First-principles data

r²SCAN predicts that CrNi12Zn3 [P4/mmm] has a formation energy per atom of -0.1 eV per atom.

r²SCAN gives PdIn3 [Cmcm] a B0 of 74 GPa.

r²SCAN gives TiTaSb [I4/mmm] an electronic density of states N(EF) with SO coupling of 0.56 per eV per atom.

r²SCAN predicts that GdZnSbO [P4/nmm] has a B0 of 72 GPa.

r2SCAN+rVV10 predicts that CsHgAsSe3 [P21/c] has a B0 of 16 GPa.

r2SCAN+rVV10 gives La3NBr6 [Pbca] an average Bader volume of La of 21.0 Å^3, an average Bader volume of N of 15.6 Å^3 and an average Bader volume of Br of 34.2 Å^3.

r²SCAN predicts that Mg2AuZn [Cmcm] has a L* (CIELAB colour) of 92, an a* (CIELAB colour) of -1, a CIE b* of 0.00 and a CIELAB chroma of 1.

HSE06 predicts that AgPtCl6 [C2/c] has a maximum absolute site-projected moment within Ag spheres of 0.41 μB and a maximum absolute site-projected moment within Cl spheres of 0.14 μB.